Within HSE06, a neutral Pt vacancy (VPt) (site 1 of 2) in orthorhombic PtCaP (space group Pmc21) (24-atom cell, μ_i = μ_i(pure element)) (remark: doubtful: it includes the strain energy of another functional's geometry) is found to have a defect formation energy of 3.0 eV.
Within r²SCAN, Cd on the Pd site (CdPd) in tetragonal GaPdRh (space group I4mm) (1 in every 9 substituted) is found to have a lattice constant a of 2.940 Å, a lattice constant c of 9.950 Å, a mean distance from the doped site to its 13 nearest neighbours of 2.845 Å and a change in volume per atom of 1.537 %.
Within HSE06+D3(BJ), a neutral Se vacancy (VSe) (site 1 of 3) in triclinic W3TaS5Se3 (space group P1) (24-atom cell, μ_i = μ_i(pure element)) (remark: doubtful: it includes the strain energy of another functional's geometry) is found to have a defect formation energy of 4.0 eV.
Within MACE-MPA-0 (machine-learned potential), a neutral Ni antisite on the As site (NiAs) in orthorhombic NiSbAs (space group Pmn21) (24-atom cell, μ_i = μ_i(pure element)) is found to have a defect formation energy of 1.5 eV.
hexagonal RuPbO3 (space group P63mc) was studied in r²SCAN, where its density equals 7.901 g/cm³, its mean distance to the nearest neighbour equals 2.046 Å, its lattice constant a equals 5.810 Å, its lattice constant c equals 5.123 Å and its mean distance from Pb to its 9 nearest neighbours equals 2.851 Å.
Within r²SCAN, the (10-11) face of mu-Fe7Ta6 (4.1 Å thick film) is found to have a mean distance to the nearest neighbour of 2.537 Å, a distance between the film's outermost nuclei of 3.369 Å and a shortest distance between two atoms of 2.400 Å.
Within r²SCAN, the (010) face of monoclinic CuAg5 (space group Cm) (8.5 Å thick film) is found to have a mean distance to the nearest neighbour of 2.678 Å, a distance between the film's outermost nuclei of 7.183 Å and a shortest distance between two atoms of 2.469 Å.
cubic ZnRuMnV (space group F-43m) was studied in r2SCAN+rVV10 (remark: doubtful), where its net moment equals 0.5 μB per atom.
Within r²SCAN, monoclinic PtPd3Zr3As4 (space group Cm) is found to have a mean electron mass of 0.46 electron masses.
Within HSE06, the (110) face of tetragonal Zn4Cu5Ag (space group P4/mmm) (6.2 Å thick film) (remark: doubtful: it includes the strain energy of another functional's geometry) is found to have a surface energy of 1.1 J/m².
Within HSEsol, the (001) surface of PdAu4Ag4 (space group I4/mmm) (8.0 Å film) (remark: doubtful: the k-mesh, or the interpolation on it, may be too coarse) is found to have a density of states within about 0.2 eV of the Fermi level of 0.243 states/eV per atom.
A film, in (10-10) orientation, of YBa2S3 (≈14-Å-thick layer, indices in the ordered crystal's lattice basis) was studied in HSE06, where its calculated band gap equals 0.0 eV.